Computed values

Crystal & Space group & System & Method & Remark & Result \\
\hline
ordered Cd0.6Hg0.4S0.8Se0.2 (100) surface & I-4m2, no. 119 & 6.3-Å-thick slab & r²SCAN & - & electron affinity 4.32 eV \\
Au14 Mg1 Mn1 & P4/mmm, no. 123 & O_i^{×}, cell size N_atoms = 32 & HSE06 & doubtful: the result may have an error that comes from the set-up or the analysis & maximum spin magnetic moment on a single atom 4.528 μ_B \\
Hf4NbVGe4 & P4/m & - & LAK & doubtful: it includes the strain energy of another functional's geometry & formation energy from the elements -0.61 eV per atom \\
C1 Mg2 Rh6 & Fm-3m, no. 225 & - & PBEsol & - & min. optical phonon freq. at Γ (imag. as negative) 106.7 1/cm \\